Computed values

At the transition-state theory on HSE06-D3(BJ)//r2SCAN+rVV10 level, the reaction [C6H6N]* + InMe3 → Me* + [C6H6N]InMe2 (InMe3 = trimethylindium) at a full inhibitor layer of aniline (bound by aniline + OH* → C6H6N* + H2O; 4.5 per nm²) on amorphous Al2O3 film surface with an areal OH density of 7.2/nm² (lateral cell area 1.11 nm², under 10 Pa of gas) (remark: not checked against measurements; one patch of a glass that a learned potential made; the slab has a lower form; with estimated vibrations) shows a log10(net TOF / s⁻¹) at 150 °C, without competing reactions of -23.9, a log10(net TOF / s⁻¹) at 250 °C, without competing reactions of -19.9 and a log10(net TOF / s⁻¹) at 350 °C, without competing reactions of -17.2.
According to transition-state theory on HSE06-D3(BJ)//r2SCAN+rVV10, the reaction [C4H9S]* + HfCl4 → Cl* + [C4H9S]HfCl3 at a full inhibitor layer of butanethiol (bound by BuSH + OH* → C4H9S* + H2O; 5.8 per nm²) on (0001)-oriented hexagonal La2O3 with a hydroxyl-terminated surface carrying 10.0 OH sites per nm² (lateral cell area 1.20 nm², under 10 Pa of gas) (remark: not checked against measurements; a higher saddle may lie on the way; from a constrained structure, not a true saddle; other bonds change too; the slab has a lower form; the surface has many forms, and lower ones may exist; with estimated vibrations) has a log10(net TOF / s⁻¹) at 150 °C, without competing reactions of -23.3, a log10(net TOF / s⁻¹) at 250 °C, without competing reactions of -19.3 and a log10(net TOF / s⁻¹) at 350 °C, without competing reactions of -16.6.
At the transition-state theory on HSE06-D3(BJ)//r2SCAN+rVV10 level, the reaction Si(OH)(OtBu)3 → C12H27O4Si* + H* (by O-H scission, and then H2O leaves to the gas; Si(OH)(OtBu)3 = tris(tert-butoxy)(hydroxy)silane) at a full inhibitor layer of (dimethylamino)trimethylsilane (bound by SiMe3(NMe2) + H* → SiC3H9* + C2H7N; 2.8 per nm²) on amorphous SiO2 film surface with an areal OH density of 4.1/nm² (lateral cell area 1.45 nm², under 10 Pa of gas) (remark: not checked against measurements; a higher saddle may lie on the way; an unconfirmed saddle; one patch of a glass that a learned potential made; the slab has a lower form; with estimated vibrations) shows a log10(net TOF / s⁻¹) at 150 °C, without competing reactions of -30.6, a log10(net TOF / s⁻¹) at 250 °C, without competing reactions of -25.4 and a log10(net TOF / s⁻¹) at 350 °C, without competing reactions of -21.9.
According to transition-state theory on rev-vdW-DF2//r2SCAN+rVV10, the reaction O-H* + MoO2(acac)2 → O-MoO2(acac)* + Hacac (MoO2(acac)2 = bis(acetylacetonato)dioxomolybdenum) on TiN(111) + 1 ML O (next-layer N sites) + 1/3 ML H (on O) (lateral cell area 1.62 nm², under 10 Pa of gas) (remark: this method missed its lab check on sticking probabilities; a structure isn't fully relaxed; includes a rearrangement of the surface; other bonds change too; the path was followed in a higher electronic state) has a log10(net TOF / s⁻¹) at 150 °C, without competing reactions of -5.4, a log10(net TOF / s⁻¹) at 250 °C, without competing reactions of -5.1, a log10(net TOF / s⁻¹) at 350 °C, without competing reactions of -4.8 and a log10(net TOF / s⁻¹) at 450 °C, without competing reactions of -4.7.
According to transition-state theory on rev-vdW-DF2//r2SCAN+rVV10, the reaction Si-H* + MoO2Cl2 → Si-MoO2Cl* + HCl on Si(110) surface with each topmost Si atom capped by one hydrogen atom (lateral cell area 1.25 nm², under 10 Pa of gas) (remark: this method missed its lab check on sticking probabilities; a higher saddle may lie on the way; a spin crossing wasn't calculated; an unconfirmed saddle; from a constrained structure, not a true saddle; the product isn't quite the equation's) has a log10(net TOF / s⁻¹) at 150 °C, without competing reactions of -16.3, a log10(net TOF / s⁻¹) at 250 °C, without competing reactions of -13.1, a log10(net TOF / s⁻¹) at 350 °C, without competing reactions of -11.0 and a log10(net TOF / s⁻¹) at 450 °C, without competing reactions of -9.4.
At the transition-state theory on r2SCAN+rVV10 level, the reaction HfCp2Me2 → HfC11H13* + CH3* (HfCp2Me2 = bis(cyclopentadienyl)dimethylhafnium) at a full inhibitor layer of aniline (bound by aniline → C6H6N* + ½ H2; 5.4 per nm²) on bare copper(111) (lateral cell area 1.48 nm², under 10 Pa of gas) (remark: not checked against measurements; a surface atom is drawn up, over an unknown barrier; from a constrained structure, not a true saddle; the final products' energy is unknown; the top may be a constrained point on the way into the layer; with estimated vibrations) shows a log10(net TOF / s⁻¹) at 150 °C, without competing reactions of -53.4, a log10(net TOF / s⁻¹) at 250 °C, without competing reactions of -43.6 and a log10(net TOF / s⁻¹) at 350 °C, without competing reactions of -36.9.
At the transition-state theory on optB88-vdW//r2SCAN+rVV10 level, the reaction Hf(NMe2)4 → Hf(NMe2)3* + NMe2* (Hf(NMe2)4 = tetrakis(dimethylamido)hafnium) at a full inhibitor layer of (dimethylamino)trimethylsilane (bound by SiMe3(NMe2) + H* → SiC3H9* + C2H7N; 2.8 per nm²), less one molecule per cell, on (0001) facet of wurtzite-type ZnO bearing 5.6 bridging hydroxyl (OH) groups per square nanometer (lateral cell area 1.44 nm², under 10 Pa of gas) (remark: not checked against measurements; a lower path may exist; a surface atom is drawn up, over an unknown barrier; from a constrained structure, not a true saddle; other bonds change too; the polar slab has an unscreened field; the top may be a constrained point on the way into the layer; with estimated vibrations) shows a log10(net TOF / s⁻¹) at 150 °C, without competing reactions of -4.0, a log10(net TOF / s⁻¹) at 250 °C, without competing reactions of -4.3 and a log10(net TOF / s⁻¹) at 350 °C, without competing reactions of -5.0.
According to transition-state theory on rev-vdW-DF2//r2SCAN+rVV10, the reaction Cl* + Hf(NEtMe)4 → NEtMe* + HfCl(NEtMe)3 (Hf(NEtMe)4 = tetrakis(ethylmethylamido)hafnium) on chlorinated (-111) surface of monoclinic HfO2 with terminal and bridging Cl coverages of 2.3 and 6.9 nm⁻², respectively (lateral cell area 1.31 nm², under 10 Pa of gas) (remark: this method missed its lab check on sticking probabilities; includes the strain of a crowded layer) has a log10(net TOF / s⁻¹) at 150 °C, without competing reactions of -17.3, a log10(net TOF / s⁻¹) at 250 °C, without competing reactions of -15.1, a log10(net TOF / s⁻¹) at 350 °C, without competing reactions of -13.6 and a log10(net TOF / s⁻¹) at 450 °C, without competing reactions of -12.5.
According to transition-state theory on rev-vdW-DF2//r2SCAN+rVV10, the reaction [C8H18O3P]* + HfCl4 → Cl* + [C8H18O3P]HfCl3* at a full inhibitor layer of octylphosphonic acid (bound by OctPO3H2 → PC8H18O3* + ½ H2; 5.7 per nm²) on bare ruthenium(0001) (lateral cell area 1.57 nm², under 10 Pa of gas) (remark: not checked against measurements; a lower path may exist; from a constrained structure, not a true saddle; the final products' energy is unknown; the top may be a constrained point on the way into the layer; with estimated vibrations) has a log10(net TOF / s⁻¹) at 150 °C, without competing reactions of -44.0, a log10(net TOF / s⁻¹) at 250 °C, without competing reactions of -35.6 and a log10(net TOF / s⁻¹) at 350 °C, without competing reactions of -29.9.
According to transition-state theory on HSE06-D3(BJ)//r2SCAN+rVV10, the reaction C2H5O* + H2O → EtOH + OH* at a full inhibitor layer of ethanol (bound by EtOH + OH* → C2H5O* + H2O; 3.4 per nm²) on amorphous MoO3 with 4.1 OH/nm² (model of the native oxide on Mo) (lateral cell area 1.46 nm², under 10 Pa of gas) (remark: r2SCAN+rVV10 missed its lab check on layers' densities and losses; one patch of a glass that a learned potential made; the loss may only thin the layer) has a log10(net TOF / s⁻¹) at 150 °C, without competing reactions of -2.7, a log10(net TOF / s⁻¹) at 250 °C, without competing reactions of -2.1, a log10(net TOF / s⁻¹) at 350 °C, without competing reactions of -1.7 and a log10(net TOF / s⁻¹) at 450 °C, without competing reactions of -1.4.
At the transition-state theory on r2SCAN+rVV10 level, the reaction [C6H5N]H* + Hf(NMe2)4 → [C6H5N]Hf(NMe2)3* + HNMe2 (Hf(NMe2)4 = tetrakis(dimethylamido)hafnium) at a full inhibitor layer of aniline (bound by aniline → C6H6N* + ½ H2; 3.0 per nm²) on bare rhodium(111) (lateral cell area 0.99 nm², under 10 Pa of gas) (remark: not checked against measurements; r2SCAN+rVV10's magnetism here may be an artefact; with estimated vibrations) shows a log10(net TOF / s⁻¹) at 150 °C, without competing reactions of -2.6, a log10(net TOF / s⁻¹) at 250 °C, without competing reactions of -3.4 and a log10(net TOF / s⁻¹) at 350 °C, without competing reactions of -3.9.
According to transition-state theory on optB88-vdW//r2SCAN+rVV10, the reaction Mo(cht)(CO)3 → Mo(cht)(CO)2* + CO* (Mo(cht)(CO)3 = tricarbonyl(cycloheptatriene)molybdenum) at a full inhibitor layer of butylphosphonic acid (bound by BuPO3H2 → PC4H10O3* + ½ H2; 5.4 per nm²) on bare tungsten(110) (lateral cell area 1.48 nm², under 10 Pa of gas) (remark: not checked against measurements; a structure isn't fully relaxed; from a constrained structure, not a true saddle; the final products' energy is unknown; with estimated vibrations) has a log10(net TOF / s⁻¹) at 150 °C, without competing reactions of -98.0, a log10(net TOF / s⁻¹) at 250 °C, without competing reactions of -80.1 and a log10(net TOF / s⁻¹) at 350 °C, without competing reactions of -68.0.
According to transition-state theory on optB88-vdW//r2SCAN+rVV10, the reaction HfCp2Cl2 → Hf(C5H5)2Cl* + Cl* (HfCp2Cl2 = dichlorobis(cyclopentadienyl)hafnium) on disordered RuO2 layer on Ru(0001), with 3.8 OH per nm² (a model of ruthenium's native oxide) (1.57 nm² cell, gas at 10 Pa) (remark: r2SCAN+rVV10 missed its lab check on sticking probabilities; includes a rearrangement of the surface; its electronic state is in doubt; no saddle was found; one patch of a glass that a learned potential made; the product can fall back, so it assumes a further step that takes 1 s) has a log10(net TOF / s⁻¹) at 150 °C, without competing reactions of 3.0, a log10(net TOF / s⁻¹) at 250 °C, without competing reactions of -0.3, a log10(net TOF / s⁻¹) at 350 °C, without competing reactions of -2.6 and a log10(net TOF / s⁻¹) at 450 °C, without competing reactions of -4.3.
At the transition-state theory on optB88-vdW//r2SCAN+rVV10 level, the reaction MoOF3* + H2 → MoHOF2* + HF on N-MoOF3* on AlN(0001) (surface Al terminated by 75% NH2 and 25% NH3), formed by reaction of MoOF4 with N-H* and elimination of HF (lateral cell area 1.00 nm², under 10 Pa of gas) (remark: not checked against measurements; the polar slab has an unscreened field; the precursor's own reaction is doubtful; the reference surface relaxed to a lower form) shows a log10(net TOF / s⁻¹) at 150 °C, without competing reactions of -14.5, a log10(net TOF / s⁻¹) at 250 °C, without competing reactions of -11.2, a log10(net TOF / s⁻¹) at 350 °C, without competing reactions of -9.0 and a log10(net TOF / s⁻¹) at 450 °C, without competing reactions of -7.5.
At the transition-state theory on optB88-vdW//r2SCAN+rVV10 level, the reaction [C4H9O3P]H* + Hf(NMe2)4 → [C4H9O3P]Hf(NMe2)3* + HNMe2 (Hf(NMe2)4 = tetrakis(dimethylamido)hafnium) at a full inhibitor layer of butylphosphonic acid (bound by BuPO3H2 → PC4H10O3* + H*; 3.8 per nm²), less one molecule per cell, on pristine C54-TiSi2(001) (lateral cell area 1.57 nm², under 10 Pa of gas) (remark: not checked against measurements; a chelated product may be lower; from a constrained structure, not a true saddle; the slab has a lower form; the true top may be higher; with estimated vibrations) shows a log10(net TOF / s⁻¹) at 150 °C, without competing reactions of 3.0, a log10(net TOF / s⁻¹) at 250 °C, without competing reactions of 1.0 and a log10(net TOF / s⁻¹) at 350 °C, without competing reactions of -0.3.
According to transition-state theory on optB88-vdW//r2SCAN+rVV10, the reaction N-H* + Rh(acac)3 → N-Rh(acac)2* + Hacac (Rh(acac)3 = tris(acetylacetonato)rhodium) on a-Si3N4 surface bearing 4.3 NH2 groups and 4.3 NH groups per nm² (lateral cell area 2.33 nm², under 10 Pa of gas) (remark: r2SCAN+rVV10 missed its lab check on sticking probabilities; a lower path may exist; its edge-sharing tetrahedra may be unusually reactive; one patch of a glass that a learned potential made; the slab has a lower form) has a log10(net TOF / s⁻¹) at 150 °C, without competing reactions of -7.7, a log10(net TOF / s⁻¹) at 250 °C, without competing reactions of -6.6, a log10(net TOF / s⁻¹) at 350 °C, without competing reactions of -6.0 and a log10(net TOF / s⁻¹) at 450 °C, without competing reactions of -5.6.
According to transition-state theory on r2SCAN+rVV10, the reaction [C2H5O]* + Ru(tmm)(CO)3 → [C2H5O]Ru(tmm)(CO)2* + CO (Ru(tmm)(CO)3 = tricarbonyl(trimethylenemethane)ruthenium) at a full inhibitor layer of ethanol (bound by EtOH → C2H5O* + ½ H2; 5.9 per nm²), less one molecule per cell, on bare Mo(110) (1.54 nm² cell, gas at 10 Pa) (remark: not checked against measurements; a lower path may exist; from a constrained structure, not a true saddle; the reference layer relaxed to a lower form; the top may be a constrained point on the way into the layer; with estimated vibrations) has a log10(net TOF / s⁻¹) at 150 °C, without competing reactions of -6.1, a log10(net TOF / s⁻¹) at 250 °C, without competing reactions of -5.4 and a log10(net TOF / s⁻¹) at 350 °C, without competing reactions of -5.0.
According to transition-state theory on r2SCAN+rVV10, the reaction Ru(EtCp)2 → C14H17Ru* + H* (by C-H scission, and then H2O leaves to the gas; Ru(EtCp)2 = bis(ethylcyclopentadienyl)ruthenium) at a full inhibitor layer of 3-hexyne (bound by hexyne + H* → C6H11*; 2.8 per nm²), less one molecule per cell, on OH-covered wurtzite CoO(0001) (5.7 bridging OH/nm²) as a model for the native oxide on Co (lateral cell area 1.40 nm², under 10 Pa of gas) (remark: not checked against measurements; with estimated vibrations) has a log10(net TOF / s⁻¹) at 150 °C, without competing reactions of -11.2, a log10(net TOF / s⁻¹) at 250 °C, without competing reactions of -8.5 and a log10(net TOF / s⁻¹) at 350 °C, without competing reactions of -6.7.